According to r2SCAN+D3(BJ), a sheet of InGaSeTe (space group P3m1) (2 layers) (remark: doubtful) has an ionization potential of 5.53 eV.
According to r2SCAN meta-GGA, tin at the aluminum position in trigonal SrAlSi₂ (space group P-3m1, #164) (25% Sn doping) has a density of electronic states g(E) within roughly 0.4 eV on either side of the Fermi level of 0.266 states/eV per atom.
At the MGGAC level, the (100) surface of InAl4PSb4 (space group I-4) (4.8 Å film) shows an ionization potential of 5.26 eV.
According to HISS, the (010) surface of Ga2AlNAs2 (space group Cm) (3.7 Å film) has an ionization potential of 6.38 eV.
According to MACE-MPA-0 (machine-learned potential), the (1 0 0) surface of tetragonal TiRu₄Ge₃ (space group I4/mmm, #139) (4.2 Å thick film) has a γ_surf of 1.55 J m-2.
According to MACE-MPA-0 (machine-learned potential), the neutral hydrogen interstitial in rhombohedral Sr₂Pt₃Sn (space group R-3m, #166) (24 atoms per supercell, pure elements as reference) has a defect formation energy of 0.02 eV.
According to MACE-MPA-0 (machine-learned potential), tetragonal ZrNi₂Cu (space group I4/mmm, #139) has a second-order elastic constant C44 of 91.12 GPa, a Poisson's ratio from the Hill-averaged bulk and shear moduli of 0.325, a longitudinal sound speed in the polycrystalline material of 5.396 km/s, a transverse sound velocity vt of the polycrystalline aggregate of 2.750 km/s and a Debye temperature from elastic wave velocities of 382.7 K.
According to GGA-PBEsol, a neutral barium vacancy defect (9-fold site) in tetragonal Ba₃Ru₂O₇ (space group I4/mmm, #139) (24-atom host supercell) has a density of electronic states g(E) within roughly 0.4 eV on either side of the Fermi level of 0.553 states/eV per atom, a spin polarization P close to the Fermi level of 11.85 % and a highest spin moment of any atom of 1.122 μ_B.
At the GGA-PBEsol level, the (0 0 1) surface of monoclinic Co₂Ag₂Cu (space group C2/m, #12) (16.6 Å thick film) shows a magnetic moment per atom of 0.67 μ_B/atom.
According to HSE06 hybrid DFT, a neutral K vacancy in K2LiSb (space group Cmcm) (32-atom cell) has a computed widest band gap in the vicinity of the Fermi level of 1.122 eV, a computed occupied-unoccupied gap of 0.039 eV and a highest spin moment of any atom of 0.217 μ_B.
At the r2SCAN meta-GGA level, a neutral arsenic vacancy defect (site 4 of 4) in monoclinic ordered Ga₀.₅Al₀.₅P₀.₂₅As₀.₇₅ (space group Cm, #8) (32-atom host supercell) (remark: doubtful) shows a total magnetic moment per cell of 0.333 μ_B and a highest spin moment of any atom of 0.045 μ_B.
At the r2SCAN meta-GGA level, a neutral magnesium-on-yttrium antisite defect (6-fold site) in orthorhombic MgY₂O₄ (space group Imma, #74) (28-atom host supercell) shows a total magnetic moment per cell of 1 μ_B and a highest spin moment of any atom of 0.120 μ_B.
According to r2SCAN meta-GGA, hafnium at the titanium position in tetragonal TiV (space group P4/nmm, #129) (substitution level 1/16) has a substitution energy E_sub of 0.17 eV.
At the HSE06 hybrid DFT level, neutral interstitial cadmium in monoclinic ordered Cd₀.₁₂₅Zn₀.₈₇₅S₀.₈₇₅Se₀.₁₂₅ (space group Pm, #6) (32-atom host supercell) shows a computed widest band gap in the vicinity of the Fermi level of 0.838 eV and a computed occupied-unoccupied gap of 0.793 eV.
According to r2SCAN meta-GGA, trigonal ordered GaP₀.₆₂₅As₀.₃₇₅ (space group P3m1, #156) has a lattice parameter a of 3.898 Å and a lattice constant c of 25.72 Å.
According to r2SCAN+rVV10, tellurium at the gallium position in GaN (gallium mononitride) (substitution level 1/18) has a computed widest band gap in the vicinity of the Fermi level of 0.840 eV and a computed occupied-unoccupied gap of 0.000 eV. Experimentally, undoped GaN (2H, P63mc) has a band gap of 3.39 eV (direct).
At the r2SCAN meta-GGA level, zinc at the molybdenum position in wolframite-type magnesium molybdate (substitution level 1/4) shows a substitution energy E_sub of 10.02 eV.
At the GGA-PBEsol level, the (1 1 0) surface of tetragonal CoCu₃Al₄ (space group P4/mmm, #123) (4.1 Å thick film) (remark: doubtful) shows a spin polarization P close to the Fermi level of -27.49 %.
At the HSE06 hybrid DFT level, silicon at the antimony position (next to 3 Al, 1 In and 2 Sb) in triclinic In₂AlSb₃ (space group P1, #1) (substitution level 1/18) shows a density of electronic states g(E) within roughly 0.4 eV on either side of the Fermi level of 0.333 states/eV per atom.
At the MACE-MPA-0 (machine-learned potential) level, a neutral bismuth vacancy defect in hexagonal BaCuBi (space group P-6m2, #187) (24 atoms per supercell, pure elements as reference) shows a defect formation energy of 2.72 eV.
At the HSE06+D3 level, a sheet of Li2TeCl6 (space group P-31m) (3 layers) shows a computed band-gap energy of 3.66 eV.
At the HSE06 hybrid DFT level, aluminum at the silicon position (6-fold site) in rhombohedral TiCoSi₄ (space group R-3m, #166) (substitution level 1/16) shows a density of electronic states g(E) within roughly 0.4 eV on either side of the Fermi level of 0.264 states/eV per atom.
According to r2SCAN meta-GGA, a neutral selenium vacancy defect (next to 2 Cr and 1 Sn) in monoclinic Sn₂Cr₃Se₈ (space group C2/m, #12) (26-atom host supercell) has an average displacement of first-nearest-neighbor atoms away from the defect site of -0.212 Å and a greatest distance moved by any host atom of 1.744 Å.
According to GGA-PBEsol, the (100) surface of GaB2P3 (space group Imm2) (5.1 Å film) has a work function Φ of 5.61 eV.